Relaxed structures from a DFT study of these cases:
- an O vacancy with added NH near the interface of amorphous Al2O3 on amorphous SiO2
- an O vacancy near the interface of amorphous Al2O3 on amorphous SiO2

They can include metastable forms and reference structures, such as a clean host or a free molecule. Learned potentials proposed many of the starting structures, and made any amorphous part.

A periodic cell (Al52HNO147Si35), relaxed in r2SCAN:
236
Lattice="11 0 0 0 11 0 0 0 24.3453" pbc="T T T"
Al 2.38 8.424 0.041
Al 5.351 1.005 0.127
Al 2.478 2.895 0.133
O 2.868 6.334 0.205
Si 7.119 7.412 0.259
O 1.019 1.947 0.379
O 4.186 8.706 0.357
O 4.055 2.148 0.503
Si 8.895 5.154 0.454
Al 5.989 4.808 0.591
O 2.383 10.307 0.6
Al 0.869 0.208 0.77
Al 10.497 2.807 0.882
O 9.431 1.526 1.217
O 7.64 4.35 1.168
O 6.048 6.54 1.175
Al 9.848 7.753 1.235
O 8.089 8.31 1.251
Al 3.835 10.011 1.614
O 5.143 0.188 1.732
O 9.535 6.041 1.697
O 1.84 8.004 1.681
O 2.599 3.671 1.766
Al 2.356 6.325 1.935
O 5.411 4.093 2.069
Al 4.145 2.943 2.178
O 10.88 3.545 2.441
O 0.619 10.853 2.521
Al 8.486 1.281 2.605
O 10.517 8.511 2.615
Al 7.407 9.088 2.829
O 7.497 10.833 2.813
Al 5.396 6.77 2.912
Al 1.263 9.174 2.897
Al 7.111 4.116 3.021
O 1.159 5.545 2.955
O 5.8 8.452 2.955
O 7.053 2.272 3.112
Al 10.278 5.143 3.07
Al 1.494 3.695 3.192
O 3.649 6.446 3.182
O 3.063 9.84 3.181
Al 5.899 0.858 3.269
O 4.369 1.97 3.622
O 8.724 4.396 3.739
Al 0.275 0.851 3.927
O 6.328 5.6 3.901
O 9.583 1.403 4.008
O 1.544 2.038 4.001
O 8.387 8.35 4.077
Al 10.202 7.961 4.322
O 2.75 4.061 4.407
O 10.206 6.229 4.466
O 0.987 8.513 4.529
O 5.524 10.773 4.644
Al 3.849 10.226 4.701
Al 2.965 5.75 4.791
Al 3.126 2.338 4.994
O 0.221 10.859 5.437
Al 9.351 2.397 5.465
Al 9.153 5.119 5.469
O 2.989 0.514 5.569
O 10.645 3.584 5.56
O 3.54 8.751 5.645
Al 6.188 5.887 5.735
Al 7.786 8.149 5.747
O 4.392 5.637 5.752
O 7.947 6.354 5.945
Al 1.86 8.278 6.011
O 8.252 3.613 6.109
O 7.935 9.965 6.105
O 1.953 6.541 6.168
O 6.044 7.675 6.174
O 9.873 8.407 6.156
Al 6.463 10.965 6.184
Al 9.659 10.394 6.415
Al 1.589 0.145 6.544
O 6.501 1.618 6.479
O 9.501 1.183 6.728
O 3.489 2.958 6.682
Al 4.675 8.444 6.953
Al 6.977 3.098 7.148
O 6.064 4.599 7.08
O 10.059 5.557 7.088
Al 4.291 4.568 7.239
O 5.546 9.951 7.225
Al 10.815 3.997 7.262
O 1.686 9.546 7.342
Al 10.053 7.236 7.508
O 1.24 1.427 7.678
O 1.477 4.231 7.659
Al 1.858 5.923 8.065
Al 2.459 2.827 8.242
O 3.65 5.977 8.236
O 10.041 10.366 8.185
Al 10.517 1.205 8.316
O 0.573 7.26 8.402
O 10.009 2.949 8.485
O 8.744 7.891 8.578
O 3.964 8.798 8.583
O 7.108 3 8.947
O 4.142 3.665 8.956
Al 2.396 9.455 9.021
Al 5.667 9.661 8.974
Al 8.829 9.598 9.225
O 7.295 10.444 9.223
O 8.432 5.203 9.252
Al 7.57 6.803 9.403
O 5.053 0.227 9.646
O 6.203 7.964 9.586
Al 8.775 3.322 9.731
H 9.274 5.473 9.661
Al 5.685 3.687 9.815
O 1.871 2.741 9.935
N 1.764 5.563 9.997
O 2.469 10.935 9.963
Al 3.678 5.477 10.079
O 10.905 0.926 10.161
Al 0.725 7.015 10.219
Al 6.67 0.806 10.333
O 5.643 5.384 10.298
O 1.871 8.389 10.396
O 8.416 1.512 10.537
Al 1.613 1.281 10.857
O 9.29 9.969 10.851
O 9.937 3.969 10.967
Si 9.624 0.501 11.112
O 5.885 2.493 11.128
Al 1.51 4.096 11.146
O 4.021 6.967 11.139
O 10.26 7.3 11.068
Al 4.057 10.906 11.063
O 7.728 6.853 11.159
Al 5.84 7.092 11.251
O 3.354 4.205 11.646
Si 2.949 8.087 11.652
O 5.979 0.004 11.829
O 3.761 9.413 11.885
O 3.156 1.065 12.038
O 7.721 3.953 12.117
Si 9.044 7.137 12.107
O 0.934 2.288 12.259
Si 9.301 4.301 12.429
Si 6.474 3.063 12.579
O 0.937 4.989 12.578
O 9.91 0.775 12.663
O 2.019 7.457 12.8
O 6.025 7.876 12.812
O 9.298 5.803 12.98
Si 3.754 4.107 13.231
O 8.627 8.286 13.155
Si 10.741 2.009 13.34
O 5.386 4.024 13.288
Si 6.194 0.318 13.408
O 6.929 1.784 13.463
Si 1.667 6.028 13.543
O 9.809 3.297 13.561
Si 3.32 1.178 13.67
Si 7.13 8.496 13.8
O 3.228 2.76 13.99
O 3.109 5.376 14.012
O 4.745 0.546 14.083
O 6.984 10.109 14.084
O 2.233 0.277 14.44
O 0.089 1.582 14.847
O 0.688 6.417 14.751
O 7.066 7.801 15.258
Si 1.126 0.6 15.579
O 0.423 10.276 16.134
Si 10.998 6.522 16.189
O 9.816 5.435 16.436
O 10.342 7.985 16.437
O 1.829 1.349 16.799
Si 6.889 7.877 16.855
O 5.419 7.321 17.248
Si 10.734 9.326 17.244
O 1.162 6.289 17.274
O 7.116 9.446 17.32
O 8.165 1.226 17.585
O 7.821 6.753 17.551
O 1.718 3.755 17.691
Si 8.859 5.539 17.751
O 3.207 8.325 17.927
O 8.196 4.043 17.958
O 9.495 10.047 17.967
Si 1.875 2.224 18.131
Si 8.002 10.627 18.056
Si 1.883 5.253 18.258
O 3.444 5.695 18.268
Si 4.235 7.122 18.296
O 0.703 8.953 18.471
Si 8.019 2.547 18.586
O 3.311 1.995 18.85
O 9.77 6.073 18.988
Si 2.203 8.982 19.003
O 0.758 1.704 19.213
O 6.534 2.302 19.226
O 2.622 10.502 19.254
O 7.343 10.797 19.544
O 1.143 5.26 19.71
O 9.069 2.442 19.843
Si 3.347 0.771 19.913
O 4.73 7.267 19.852
Si 6.357 0.956 20.137
O 4.858 0.385 20.192
Si 10.693 5.745 20.28
O 2.341 8.102 20.356
Si 0.815 1.377 20.82
O 9.761 4.7 21.076
Si 3.672 7.512 21.066
O 2.406 1.208 21.189
Si 9.599 3.131 21.227
O 10.992 0.086 21.314
O 10.994 6.845 21.39
O 0.087 2.591 21.594
O 6.635 1.34 21.652
O 3.373 6.189 21.928
O 4.301 8.627 22.053
O 9.896 8.966 22.156
O 8.571 2.845 22.438
Si 0.004 7.868 22.623
Si 10.104 10.505 22.561
O 8.682 0.242 22.74
Si 7.716 1.526 22.821
O 1.51 8.373 22.924
O 2.478 4.062 23.248
Si 3.421 5.357 23.311
Si 5.055 9.149 23.349
O 5.133 10.721 23.366
O 6.466 8.361 23.513
O 4.952 4.897 23.605
O 8.008 6.228 23.905
O 10.819 10.494 23.994
O 10.496 7.335 24.067
O 6.873 1.752 24.179
O 10 4.174 24.255

A periodic cell (Al52HNO147Si35), relaxed in r2SCAN:
236
Lattice="11 0 0 0 11 0 0 0 24.3453" pbc="T T T"
Al 2.397 8.389 0.042
Al 5.348 0.985 0.125
Al 2.494 2.901 0.121
O 2.874 6.334 0.192
Si 7.13 7.414 0.244
O 4.203 8.685 0.345
O 1.045 1.936 0.358
Si 8.9 5.148 0.412
O 4.072 2.154 0.488
Al 5.999 4.819 0.573
O 2.402 10.28 0.585
Al 0.896 0.191 0.745
Al 10.512 2.792 0.832
O 7.649 4.339 1.131
O 9.434 1.52 1.161
O 6.066 6.543 1.17
Al 9.85 7.75 1.249
O 8.092 8.305 1.249
Al 3.844 9.979 1.612
O 5.137 0.17 1.725
O 2.63 3.704 1.743
O 9.529 6.028 1.659
O 1.867 7.985 1.691
Al 2.378 6.298 1.932
O 5.433 4.112 2.064
Al 4.168 2.954 2.15
O 10.901 3.519 2.392
O 0.628 10.826 2.49
Al 8.5 1.256 2.554
O 10.524 8.508 2.622
Al 7.402 9.081 2.833
O 7.491 10.824 2.777
O 1.161 5.522 2.921
Al 5.418 6.762 2.913
O 5.786 8.455 2.95
Al 1.269 9.154 2.899
Al 7.131 4.102 2.992
Al 10.308 5.125 2.996
O 7.08 2.262 3.089
Al 5.921 0.849 3.246
Al 1.505 3.676 3.173
O 3.673 6.418 3.186
O 3.075 9.828 3.181
O 4.42 1.98 3.587
O 8.756 4.35 3.709
Al 0.32 0.852 3.888
O 1.654 1.976 3.853
O 6.385 5.612 3.908
O 9.602 1.346 3.951
O 8.379 8.372 4.087
O 10.165 6.245 4.335
Al 10.199 7.974 4.342
O 2.747 4.057 4.407
O 0.996 8.503 4.543
Al 3.873 10.222 4.689
O 5.545 10.819 4.672
Al 3.011 5.738 4.811
Al 3.167 2.311 4.917
Al 9.423 2.383 5.379
O 10.886 3.335 5.37
Al 9.142 5.177 5.366
O 0.244 10.876 5.423
O 2.999 0.504 5.553
O 3.555 8.761 5.647
Al 6.237 5.932 5.744
O 4.439 5.669 5.773
Al 7.882 8.208 5.802
O 8.011 6.383 6.004
Al 1.865 8.253 6.026
O 8.41 3.637 6.098
O 7.973 10.039 6.102
Al 6.494 0.016 6.218
O 2.02 6.526 6.198
O 6.104 7.716 6.172
O 9.835 8.351 6.172
Al 9.697 10.413 6.413
Al 1.609 0.115 6.536
O 6.584 1.651 6.608
O 3.621 2.918 6.572
O 9.531 1.243 6.716
O 10.309 5.471 6.751
Al 4.721 8.487 6.928
Al 0.056 3.942 6.978
O 6.132 4.59 7.018
Al 7.122 3.155 7.159
Al 4.371 4.537 7.217
O 5.592 9.979 7.26
O 1.69 9.518 7.352
O 1.651 4.172 7.6
Al 9.846 6.938 7.604
O 1.321 1.429 7.663
Al 2.66 2.747 8.1
Al 1.872 5.874 8.085
O 10.12 10.474 8.164
Al 10.528 1.281 8.277
O 3.668 5.838 8.313
O 10.253 3.116 8.405
O 0.465 7.092 8.409
O 8.74 8.129 8.493
O 3.981 8.767 8.559
O 8.73 5.703 8.755
O 4.26 3.448 8.891
O 7.38 3.296 8.962
Al 2.412 9.426 9.023
Al 5.702 9.622 9.005
Al 8.928 9.714 9.213
Al 9.009 4.055 9.325
O 7.32 10.407 9.324
Al 7.743 7.001 9.398
H 0.894 2.942 9.474
O 6.217 7.925 9.617
O 5.054 0.143 9.71
O 1.794 2.748 9.829
Al 5.798 3.641 9.803
O 2.434 10.929 9.963
O 10.848 1.051 10.148
Al 3.663 5.439 10.149
N 1.737 5.496 10.051
Al 0.659 6.957 10.203
O 5.546 5.272 10.395
O 1.859 8.319 10.355
Al 6.672 0.671 10.506
O 9.532 9.894 10.816
Al 1.56 1.232 10.874
O 8.299 1.249 10.93
O 9.772 4.148 10.896
O 5.907 2.417 11.098
O 7.756 6.738 11.135
O 4.004 6.946 11.141
Al 4.032 10.871 11.112
Si 9.659 0.438 11.185
Al 5.851 6.981 11.224
O 10.285 7.296 11.159
Al 1.484 4.165 11.332
Si 2.914 8.047 11.644
O 3.28 4.13 11.706
O 3.671 9.392 11.91
O 5.811 10.941 11.936
O 3.065 1.036 12.063
O 0.928 2.468 12.143
Si 9.039 7.094 12.134
O 7.562 4.017 12.232
Si 9.144 4.311 12.382
Si 6.419 2.98 12.592
O 10.257 0.654 12.675
O 0.884 5.036 12.714
O 2.027 7.448 12.835
O 6.012 7.78 12.793
O 9.249 5.773 13.039
O 8.573 8.274 13.134
Si 10.794 2.066 13.289
O 5.286 3.86 13.337
Si 3.683 4.038 13.3
O 9.698 3.21 13.398
Si 6.095 0.267 13.497
O 6.861 1.71 13.502
Si 1.672 6.065 13.635
Si 3.229 1.132 13.713
Si 7.082 8.429 13.801
O 3.081 2.709 14.039
O 3.099 5.347 14.062
O 6.888 10.036 14.125
O 4.649 0.53 14.172
O 2.12 0.216 14.434
O 0.183 1.798 14.824
O 0.739 6.497 14.855
O 7.051 7.744 15.267
Si 1.054 0.667 15.576
O 0.198 10.435 16.13
Si 10.987 6.575 16.26
O 9.808 5.476 16.461
O 10.326 8.04 16.468
O 1.847 1.332 16.792
Si 6.863 7.853 16.862
O 5.397 7.276 17.241
O 7.074 9.431 17.32
Si 10.672 9.402 17.261
O 1.113 6.327 17.381
O 8.13 1.212 17.603
O 7.804 6.754 17.589
O 1.675 3.757 17.671
Si 8.847 5.542 17.776
O 3.186 8.294 17.893
O 8.198 4.036 17.96
Si 1.857 2.227 18.116
O 9.429 10.02 18.064
Si 7.941 10.614 18.084
Si 1.846 5.236 18.295
O 3.411 5.669 18.29
Si 4.209 7.095 18.287
O 0.723 9.068 18.424
Si 8.002 2.543 18.595
O 3.282 2.028 18.863
O 9.753 6.062 19.023
Si 2.216 9.002 18.965
O 0.732 1.679 19.174
O 6.516 2.322 19.238
O 2.701 10.503 19.201
O 7.268 10.796 19.559
O 1.109 5.188 19.748
O 4.706 7.269 19.837
Si 3.329 0.79 19.912
O 9.046 2.434 19.858
Si 6.334 0.989 20.166
O 4.831 0.453 20.262
Si 10.669 5.712 20.315
O 2.324 8.126 20.328
Si 0.775 1.373 20.786
O 9.7 4.693 21.108
Si 3.65 7.526 21.051
O 2.353 1.171 21.172
Si 9.589 3.117 21.24
O 10.903 0.113 21.27
O 0.009 6.802 21.422
O 0.104 2.619 21.553
O 6.649 1.379 21.671
O 3.358 6.198 21.911
O 4.3 8.628 22.036
O 9.923 8.946 22.127
O 8.626 2.775 22.486
Si 10.085 10.488 22.54
Si 0.023 7.859 22.627
O 8.633 0.157 22.759
Si 7.725 1.483 22.853
O 1.533 8.355 22.917
O 2.49 4.061 23.229
Si 3.424 5.362 23.291
Si 5.059 9.141 23.334
O 5.136 10.713 23.351
O 6.475 8.358 23.495
O 4.958 4.911 23.589
O 8.009 6.228 23.877
O 10.845 10.511 23.946
O 10.508 7.359 24.078
O 6.88 1.718 24.207
O 10.019 4.178 24.223

A periodic cell (Al52HNO147Si35), relaxed in r2SCAN:
236
Lattice="11 0 0 0 11 0 0 0 24.3453" pbc="T T T"
Al 2.389 8.43 0.019
Al 5.351 1.011 0.118
Al 2.5 2.922 0.12
O 2.876 6.354 0.171
Si 7.131 7.43 0.218
O 1.047 1.964 0.347
O 4.196 8.713 0.335
Si 8.904 5.168 0.389
O 4.074 2.173 0.491
Al 6.001 4.825 0.561
O 2.39 10.308 0.58
Al 0.885 0.227 0.739
Al 10.518 2.822 0.824
O 7.654 4.361 1.115
O 6.073 6.555 1.148
O 9.442 1.55 1.157
Al 9.851 7.775 1.206
O 8.093 8.326 1.218
O 9.541 6.054 1.63
Al 3.845 10.012 1.599
O 5.138 0.203 1.723
O 2.637 3.722 1.743
O 1.865 8.012 1.67
Al 2.382 6.329 1.901
O 5.439 4.122 2.057
Al 4.17 2.965 2.162
O 10.918 3.557 2.381
Al 8.509 1.283 2.549
O 0.619 10.878 2.486
O 10.513 8.546 2.575
Al 7.409 9.111 2.801
Al 1.255 9.205 2.85
O 7.496 10.853 2.76
O 1.192 5.553 2.929
Al 5.44 6.794 2.883
O 5.794 8.487 2.911
Al 7.135 4.125 2.977
Al 10.32 5.162 2.972
O 7.087 2.288 3.082
O 3.695 6.449 3.14
Al 5.929 0.879 3.243
Al 1.518 3.696 3.172
O 3.067 9.882 3.164
O 4.419 2.007 3.614
O 8.762 4.394 3.672
Al 0.323 0.889 3.903
O 1.661 2.007 3.867
O 6.377 5.636 3.898
O 9.6 1.369 3.95
O 8.376 8.4 4.063
O 10.165 6.285 4.305
Al 10.189 8.014 4.307
O 2.766 4.081 4.409
O 0.968 8.578 4.489
Al 3.042 5.77 4.728
Al 3.865 10.3 4.669
O 5.55 10.846 4.662
Al 3.157 2.351 4.971
Al 9.129 5.206 5.326
Al 9.411 2.383 5.394
O 10.885 3.316 5.393
O 0.248 10.918 5.441
O 2.993 0.548 5.584
O 3.562 8.816 5.598
Al 6.223 5.956 5.732
O 4.411 5.714 5.778
Al 7.883 8.235 5.779
Al 1.87 8.358 5.937
O 8.006 6.407 5.994
O 1.996 6.611 6.049
O 8.384 3.663 6.051
O 6.101 7.747 6.13
O 7.972 10.059 6.09
Al 6.499 0.047 6.212
O 9.834 8.366 6.155
Al 9.694 10.444 6.424
Al 1.594 0.17 6.574
O 6.553 1.688 6.586
O 9.493 1.251 6.731
O 3.526 2.972 6.669
O 10.308 5.49 6.701
Al 4.726 8.531 6.878
Al 10.984 3.934 7.002
O 6.105 4.613 6.996
Al 7.113 3.185 7.143
Al 4.344 4.56 7.236
O 5.592 10.008 7.245
O 1.687 9.529 7.329
Al 9.813 6.929 7.58
O 1.271 1.471 7.695
O 1.557 4.256 7.662
Al 1.861 5.998 7.746
O 10.12 10.489 8.168
Al 10.508 1.324 8.328
Al 2.537 2.804 8.252
O 3.551 5.893 8.278
O 10.142 3.129 8.367
O 0.479 7.013 8.393
O 8.749 8.131 8.488
O 3.986 8.752 8.507
O 8.728 5.708 8.734
O 7.353 3.308 8.947
O 4.247 3.629 8.96
Al 2.417 9.385 9
Al 5.698 9.617 8.989
Al 8.921 9.723 9.203
Al 8.976 4.057 9.335
O 7.309 10.407 9.301
H 1.247 4.795 9.447
Al 7.745 7.006 9.398
O 6.216 7.926 9.609
O 5.037 0.116 9.718
Al 5.824 3.649 9.839
O 1.963 2.699 9.954
O 2.418 10.846 9.969
Al 3.69 5.322 10.096
O 10.822 1.039 10.168
N 1.669 5.37 10.174
Al 0.644 6.915 10.197
O 1.875 8.224 10.296
O 5.602 5.291 10.38
Al 6.653 0.649 10.511
Al 1.574 1.218 10.811
O 9.501 9.876 10.815
O 8.278 1.238 10.905
O 9.744 4.141 10.889
O 5.908 2.412 11.118
O 7.761 6.727 11.128
O 3.98 6.863 11.083
O 10.281 7.284 11.137
Al 4.016 10.812 11.12
Si 9.633 0.421 11.192
Al 5.84 6.962 11.204
Al 1.571 3.906 11.398
Si 2.91 7.966 11.607
O 3.367 4.128 11.745
O 3.669 9.305 11.887
O 5.804 10.903 11.938
O 3.085 0.972 12.078
Si 9.042 7.072 12.126
O 0.936 2.318 12.207
O 7.572 4 12.259
Si 9.16 4.285 12.388
Si 6.438 2.953 12.62
O 10.153 0.609 12.711
O 1.98 7.319 12.738
O 0.947 4.847 12.76
O 5.999 7.751 12.776
O 9.286 5.755 13.028
O 8.568 8.245 13.126
Si 10.76 1.989 13.32
Si 3.733 4.027 13.342
O 9.709 3.18 13.4
O 5.333 3.833 13.408
Si 6.093 0.233 13.499
O 6.88 1.666 13.5
Si 1.675 5.964 13.62
Si 3.237 1.107 13.712
Si 7.072 8.397 13.785
O 3.104 2.688 14.039
O 3.132 5.334 14.098
O 6.882 9.997 14.123
O 4.657 0.505 14.189
O 2.128 0.206 14.453
O 0.729 6.46 14.81
O 0.135 1.731 14.859
O 7.044 7.705 15.247
Si 1.058 0.635 15.594
O 0.236 10.382 16.147
Si 10.991 6.543 16.223
O 9.814 5.444 16.437
O 10.325 8.005 16.45
O 1.837 1.321 16.808
Si 6.869 7.834 16.841
O 5.399 7.278 17.23
O 1.129 6.31 17.336
O 7.088 9.412 17.294
Si 10.677 9.354 17.261
O 8.15 1.189 17.596
O 7.804 6.727 17.564
O 1.703 3.756 17.664
Si 8.851 5.52 17.749
O 8.202 4.015 17.942
O 3.201 8.319 17.897
Si 1.866 2.229 18.119
O 9.437 9.987 18.057
Si 7.952 10.59 18.068
Si 1.861 5.241 18.275
O 3.42 5.687 18.288
Si 4.218 7.112 18.283
O 0.713 9.008 18.435
Si 8.011 2.524 18.581
O 3.294 2.018 18.858
O 9.758 6.051 18.991
Si 2.209 8.998 18.97
O 0.741 1.712 19.192
O 6.522 2.296 19.219
O 2.65 10.509 19.226
O 7.27 10.77 19.541
O 1.12 5.205 19.727
O 9.052 2.434 19.849
O 4.725 7.285 19.831
Si 3.328 0.786 19.913
Si 6.334 0.963 20.145
O 4.83 0.42 20.237
Si 10.677 5.725 20.285
O 2.333 8.114 20.324
Si 0.789 1.389 20.798
Si 3.665 7.532 21.041
O 9.722 4.703 21.09
O 2.371 1.199 21.181
Si 9.586 3.13 21.227
O 10.941 0.109 21.276
O 0.001 6.835 21.378
O 0.086 2.612 21.577
O 6.643 1.355 21.651
O 3.375 6.204 21.898
O 4.293 8.646 22.03
O 9.909 8.966 22.127
O 8.586 2.822 22.455
Si 10.095 10.507 22.538
Si 0.02 7.875 22.597
O 8.658 0.207 22.746
Si 7.718 1.51 22.828
O 1.526 8.382 22.895
O 2.489 4.077 23.223
Si 3.428 5.374 23.279
Si 5.054 9.163 23.324
O 5.129 10.735 23.35
O 6.468 8.376 23.476
O 4.959 4.917 23.58
O 8.013 6.247 23.852
O 10.516 7.357 24.045
O 10.838 10.515 23.955
O 6.878 1.744 24.185
O 10.02 4.194 24.203

A periodic cell (Al52HNO147Si35, charge +1, net moment 1 μB), relaxed in r2SCAN:
236
Lattice="11 0 0 0 11 0 0 0 24.3453" pbc="T T T"
Al 2.401 8.432 0.01
Al 5.372 1.014 0.109
Al 2.516 2.92 0.097
O 2.894 6.363 0.162
Si 7.146 7.436 0.22
O 4.205 8.729 0.336
O 1.06 1.972 0.351
Si 8.926 5.18 0.397
O 4.09 2.173 0.478
Al 6.03 4.832 0.56
O 2.384 10.318 0.576
Al 0.875 0.233 0.737
Al 10.534 2.83 0.827
O 7.682 4.366 1.131
O 9.473 1.55 1.179
O 6.093 6.561 1.158
Al 9.868 7.782 1.2
O 8.11 8.332 1.221
O 9.549 6.065 1.648
Al 3.839 10.037 1.579
O 5.152 0.205 1.719
O 2.663 3.735 1.722
O 1.879 8.018 1.666
Al 2.403 6.337 1.888
Al 4.195 2.971 2.134
O 5.464 4.13 2.06
O 10.928 3.567 2.392
O 0.621 10.878 2.491
Al 8.523 1.28 2.555
O 10.529 8.54 2.58
Al 7.432 9.106 2.804
Al 1.267 9.209 2.843
O 7.511 10.85 2.771
O 1.214 5.565 2.929
Al 5.463 6.791 2.886
Al 7.157 4.12 2.977
Al 10.338 5.173 2.977
O 5.825 8.477 2.952
O 7.104 2.287 3.092
Al 1.544 3.708 3.136
O 3.715 6.453 3.137
Al 5.944 0.875 3.233
O 3.077 9.889 3.156
O 4.431 2.011 3.592
O 8.781 4.388 3.706
O 1.674 2.014 3.837
Al 0.329 0.899 3.899
O 6.398 5.632 3.92
O 9.603 1.364 3.971
O 8.4 8.391 4.071
O 10.19 6.277 4.332
Al 10.209 8.009 4.303
O 2.777 4.088 4.393
O 0.982 8.585 4.493
Al 3.05 5.776 4.706
Al 3.878 10.303 4.653
O 5.559 10.857 4.667
Al 3.165 2.352 4.916
Al 9.141 5.2 5.337
Al 9.426 2.352 5.426
O 10.934 3.218 5.475
O 0.252 10.926 5.451
O 3.006 0.559 5.572
O 3.571 8.823 5.596
Al 6.236 5.96 5.738
O 4.414 5.732 5.785
Al 7.893 8.233 5.777
Al 1.884 8.356 5.935
O 8.034 6.404 6.039
O 8.429 3.652 6.106
O 2.002 6.604 6.054
O 6.117 7.742 6.14
O 7.979 10.049 6.101
Al 6.508 0.045 6.21
O 9.85 8.362 6.168
Al 9.708 10.401 6.428
Al 1.613 0.168 6.558
O 6.561 1.686 6.603
O 3.537 2.998 6.615
O 10.333 5.457 6.717
O 9.486 1.217 6.771
Al 4.738 8.541 6.868
Al 10.981 3.897 7.048
O 6.103 4.61 7.017
Al 7.12 3.182 7.154
Al 4.341 4.575 7.207
O 1.7 9.534 7.33
O 5.605 10.009 7.254
Al 9.796 6.9 7.569
O 1.305 1.453 7.719
Al 1.83 5.972 7.73
O 1.542 4.234 7.752
Al 2.595 2.797 8.153
O 10.132 10.439 8.185
Al 10.496 1.247 8.32
O 3.515 5.843 8.302
O 0.473 6.981 8.403
O 10.202 3.075 8.465
O 8.752 8.095 8.505
O 3.99 8.745 8.506
O 8.733 5.665 8.755
O 7.347 3.291 8.965
O 4.181 3.529 8.966
Al 2.431 9.405 8.999
Al 5.701 9.597 8.993
Al 8.922 9.685 9.221
O 7.314 10.377 9.326
Al 8.975 4.025 9.379
Al 7.74 6.97 9.401
H 0.824 2.889 9.567
O 6.212 7.895 9.608
O 5.041 0.109 9.712
Al 5.787 3.613 9.823
O 1.737 2.732 9.911
O 2.423 10.886 9.968
Al 3.663 5.339 10.118
O 10.832 1.005 10.193
Al 0.617 6.947 10.189
N 1.69 5.427 10.285
O 1.859 8.256 10.301
O 5.54 5.252 10.372
Al 6.655 0.634 10.511
O 9.504 9.857 10.832
Al 1.542 1.151 10.912
O 8.28 1.227 10.919
O 9.786 4.11 10.927
O 5.884 2.389 11.107
O 7.737 6.685 11.132
O 3.971 6.873 11.102
O 10.251 7.266 11.141
Al 4.034 10.835 11.127
Si 9.622 0.397 11.215
Al 5.83 6.951 11.213
Al 1.461 3.983 11.482
Si 2.903 7.991 11.61
O 3.274 4.069 11.743
O 3.666 9.329 11.87
O 5.79 10.915 11.942
O 3.048 0.986 12.079
Si 9.013 7.059 12.135
O 0.9 2.357 12.225
O 7.561 3.974 12.211
Si 9.138 4.275 12.408
Si 6.415 2.948 12.602
O 10.171 0.601 12.723
O 0.886 4.962 12.787
O 1.988 7.383 12.772
O 5.987 7.748 12.779
O 9.244 5.745 13.043
O 8.546 8.245 13.115
Si 3.701 4.02 13.338
Si 10.731 1.989 13.361
O 9.676 3.175 13.431
O 5.303 3.85 13.352
Si 6.077 0.234 13.508
O 6.85 1.676 13.504
Si 3.212 1.107 13.735
Si 1.675 6.039 13.661
Si 7.058 8.394 13.796
O 3.089 2.688 14.057
O 3.118 5.344 14.072
O 6.87 10 14.118
O 4.631 0.496 14.181
O 2.088 0.208 14.445
O 0.122 1.739 14.888
O 0.747 6.521 14.858
O 7.044 7.711 15.256
Si 1.047 0.636 15.625
O 0.217 10.396 16.18
Si 10.992 6.564 16.272
O 9.821 5.454 16.443
O 10.317 8.019 16.493
O 1.864 1.328 16.803
Si 6.871 7.833 16.857
O 5.399 7.273 17.225
O 7.094 9.411 17.309
Si 10.67 9.367 17.306
O 1.132 6.312 17.372
O 8.146 1.186 17.61
O 7.806 6.723 17.57
O 1.704 3.752 17.672
Si 8.852 5.515 17.758
O 8.207 4.01 17.939
O 3.196 8.303 17.891
Si 1.874 2.226 18.131
O 9.432 9.993 18.105
Si 7.946 10.592 18.097
Si 1.867 5.232 18.299
O 3.427 5.677 18.302
Si 4.221 7.105 18.284
O 0.721 9.025 18.462
Si 8.01 2.525 18.592
O 3.297 2.022 18.877
O 9.763 6.04 18.999
Si 2.226 8.997 18.975
O 0.742 1.685 19.183
O 6.52 2.305 19.226
O 2.688 10.505 19.21
O 7.259 10.779 19.564
O 1.122 5.185 19.747
O 4.741 7.293 19.826
Si 3.333 0.783 19.926
O 9.05 2.439 19.861
Si 6.333 0.982 20.166
O 4.833 0.439 20.279
Si 10.679 5.717 20.296
O 2.349 8.117 20.33
Si 0.782 1.376 20.795
Si 3.686 7.536 21.039
O 9.72 4.706 21.11
O 2.359 1.172 21.186
Si 9.599 3.13 21.236
O 10.913 0.114 21.284
O 0.012 6.836 21.376
O 0.107 2.622 21.56
O 6.653 1.396 21.666
O 3.401 6.205 21.893
O 4.305 8.649 22.033
O 9.905 8.956 22.139
O 8.633 2.803 22.486
Si 10.08 10.498 22.545
Si 0.025 7.871 22.597
O 8.635 0.182 22.761
Si 7.733 1.51 22.843
O 1.526 8.389 22.895
O 2.507 4.083 23.212
Si 3.449 5.377 23.273
Si 5.069 9.168 23.322
O 5.148 10.74 23.346
O 6.48 8.379 23.481
O 4.977 4.919 23.59
O 8.022 6.246 23.861
O 10.528 7.338 24.046
O 10.826 10.513 23.965
O 6.901 1.751 24.206
O 10.047 4.21 24.216
